HSE06 predicts that the thallium barium niobium oxide TlBa₂NbO₆ (space group I4/m, #87) has a calculated least direct gap of 3.76 eV, a calculated band gap with spin-orbit coupling of 3.52 eV and a calculated least direct gap with spin-orbit coupling of 3.78 eV.

r²SCAN predicts that the rhodium silicide Rh₂Si (space group Fm3̄m, #225) has a mean Bader charge (Rh) of -0.59 e and a mean Bader charge (Si) of 1.18 e.